First-principles data

Sc4TiCd5 in P4/mmm, +1% isotropic strain within the (110) plane by DFT (r2SCAN) -> net magnetization 0.2 μ_B/atom
ScAl3P4S12Se4 in P1 by SevenNet-0+D3(BJ) (machine-learned potential) (remark: without LO-TO splitting) -> highest-frequency Γ mode without LO–TO splitting 530 cm-1
cristobalite-like GeSe2 in I-42d by DFT (PBEsol) -> bulk modulus 18 GPa
C16H11ClO in P1, +2.25% uniaxial strain parallel to [010] by DFT (LDA) -> calculated energy band gap 2.1 eV
Sr2Mg2ZnIn3Si4 in Cm by PET-OMat-S (machine-learned potential) -> lowest ω_opt(Γ) (< 0 if imaginary) 45.22 cm-1
Mg5BeNiO8 in Immm by hybrid DFT (HSE06) -> E_f -2.3 eV atom⁻¹
Ga3BN3P in Cm, at 3 gigapascals by BEEF-vdW -> average volume per atom 12 A^3/atom
HfZrTi2O8 in Pm by DFT (r2SCAN) -> effective mass of electrons 1.38 m_e
Rh5Ge in C2/m, at 3 GPa by DFT (PBEsol) -> N(E) within ~0.2 eV of EF 1.133 states/eV per atom
TiPdGe in Pnma, -0.5% isotropic strain within the (100) plane by DFT (PBEsol) -> calculated energy band gap 0.0 eV
FeCo15Ni4 in P4/mmm, at 7.5 gigapascals by MEAM (force field) -> average volume per atom 11 A^3/atom
KRbSn2O3 in R-3m by MACE-MPA-0 (machine-learned potential) -> bulk modulus 23 GPa
Pb3O4 in Pbam, -0.5% uniaxial strain along [100] by DFT (r2SCAN) -> mh* (harmonic average over directions) 0.525 m_e, E_strained − E_unstrained 0.069 meV/atom, applied uniaxial stress (σ > 0 for tension) -0.264 GPa
Ge5Se2I6 in C2/m by hybrid DFT (HSE06) -> calculated direct band gap 1.932 eV
Mg2Be3S4Se in Imm2 by DFT (r2SCAN) -> average volume per atom 18 A^3/atom
NiPtAgCuTi4 in Pmm2 by DFT (r2SCAN) -> net magnetization 0.4 μ_B/atom